Computed values

NbVW14 (Cmmm) by r2SCAN -> nearest-neighbour spacing d(W–W) 2.73 angstrom, nearest-neighbour Nb–W distance 2.74 angstrom, nearest-neighbour V–W distance 2.74 angstrom
C30H24N6 (P-1) by r²SCAN+rVV10 -> nearest-neighbour C–H distance 1.08 angstrom, nearest-neighbour C–N distance 1.16 angstrom, nearest-neighbour spacing d(C–C) 1.21 angstrom
Hf3CoIrCuAl3 (P-6) by r2SCAN -> nearest-neighbour Cu–Al distance 2.47 angstrom, nearest-neighbour Hf–Co distance 2.67 angstrom, nearest-neighbour Ir–Al distance 2.68 angstrom
TlAsH2Cl8 (P-1) by r²SCAN+rVV10 -> nearest-neighbour H–Cl distance 1.45 angstrom, nearest-neighbour As–Cl distance 2.49 angstrom, nearest-neighbour Tl–Cl distance 2.54 angstrom
RbDyMgTe3 (Cmcm) by r²SCAN+rVV10 -> nearest-neighbour Mg–Te distance 2.74 angstrom, nearest-neighbour Dy–Te distance 3.10 angstrom, nearest-neighbour Rb–Te distance 3.65 angstrom
MnGa2 (P4/mmm) by r2SCAN -> nearest-neighbour Mn–Ga distance 2.53 angstrom
SrAlSi2 (Pnma) by r2SCAN -> nearest-neighbour spacing d(Si–Si) 2.40 angstrom, nearest-neighbour Al–Si distance 2.48 angstrom, nearest-neighbour Sr–Si distance 3.22 angstrom
CaIn5 (Cmmm) by r2SCAN -> nearest-neighbour spacing d(In–In) 3.19 angstrom, nearest-neighbour Ca–In distance 3.34 angstrom
UCl3·7H2O (P-1) by r²SCAN+rVV10 -> nearest-neighbour O–H distance 0.97 angstrom, nearest-neighbour H–Cl distance 2.03 angstrom, nearest-neighbour U–O distance 2.51 angstrom
Mg2CuAu8 (Immm) by r2SCAN -> nearest-neighbour Cu–Au distance 2.52 angstrom, nearest-neighbour Mg–Au distance 2.77 angstrom
NaAgPtBr6 (P-31c) by r²SCAN+rVV10 -> nearest-neighbour Pt–Br distance 2.50 angstrom, nearest-neighbour Ag–Br distance 2.83 angstrom, nearest-neighbour Na–Br distance 2.85 angstrom
BaMg4Ag2Au (R-3m) by r2SCAN -> nearest-neighbour Mg–Au distance 2.65 angstrom, nearest-neighbour Mg–Ag distance 2.73 angstrom, nearest-neighbour Ba–Mg distance 3.70 angstrom
Y4MgRuCu2 (R-3m) by r2SCAN -> nearest-neighbour Y–Ru distance 2.81 angstrom, nearest-neighbour Y–Cu distance 2.93 angstrom, nearest-neighbour Y–Mg distance 3.15 angstrom
MnAs3O9 (C222_1) by r²SCAN+U -> nearest-neighbour As–O distance 1.64 angstrom, nearest-neighbour Mn–O distance 1.96 angstrom
Ca2Pd5Au2In (P4/mbm) by r2SCAN -> nearest-neighbour Pd–Au distance 2.69 angstrom, nearest-neighbour Ca–Au distance 2.76 angstrom, nearest-neighbour Pd–In distance 2.84 angstrom
LaYSe2 (P4/mmm) by r²SCAN+rVV10 -> nearest-neighbour La–Se distance 2.96 angstrom, nearest-neighbour Y–Se distance 2.96 angstrom